Calculated properties

Crystal; Case; Theory; Remark; G_ads (harmonic), 10 Pa, 200 °C [eV]; G_ads (harmonic), 10 Pa, 300 °C [eV]; G_ads (harmonic), 10 Pa, 400 °C [eV]
AlH2(dmap) adsorbed on Al/Cu-terminated η2-CuAl(001) (axes b < c < a); dmap: 1-dimethylamino-2-propoxide; r2SCAN+rVV10//rev-vdW-DF2; the same calculation in rev-vdW-DF2 missed its lab check on binding energies; -1.52; -1.22; -0.92
Ru(C6H6)(chd) adsorbed on Al/Ru-terminated RuAl(110); chd: 1,3-cyclohexadiene; rev-vdW-DF2; this method missed its lab check on binding energies; 0.21; 0.48; 0.75
AlH2(CH3O) adsorbed on Al-terminated D023-ZrAl3(110); -; optB88-vdW//rev-vdW-DF2; the same calculation in rev-vdW-DF2 missed its lab check on binding energies; -1.13; -0.86; -0.59
Al(CH2CHCH2)(N(CH3)2)2 on the Al-terminated Ni2Al3(10-11) surface; -; optB88-vdW//rev-vdW-DF2; the same calculation in rev-vdW-DF2 missed its lab check on binding energies; -1.72; -1.35; -0.99
Ir(cod)Cp adsorbed on Ir(100); cod: 1,5-cyclooctadiene; r2SCAN+rVV10//rev-vdW-DF2; the same calculation in rev-vdW-DF2 missed its lab check on binding energies; -0.87; -0.60; -0.32
AlCl on the Al/Cu-terminated (101) facet of the θ phase of CuAl2; -; RPBE//rev-vdW-DF2; the same calculation in rev-vdW-DF2 missed its lab check on binding energies; -0.54; -0.31; -0.08
adsorbed Rh(CH2CHCH2)(CO)2 on Rh(100); -; r2SCAN+rVV10//rev-vdW-DF2; the same calculation in rev-vdW-DF2 missed its lab check on binding energies; -2.95; -2.65; -2.35
SiCl3CH3/CoSi2(110) with mixed Co/Si termination; -; r2SCAN+rVV10//rev-vdW-DF2; the same calculation in rev-vdW-DF2 missed its lab check on binding energies; 0.68; 0.92; 1.16
CH3CCH adspecies on the Al termination of NiAl(100); -; optB88-vdW//rev-vdW-DF2; the same calculation in rev-vdW-DF2 missed its lab check on binding energies; -1.64; -1.36; -1.10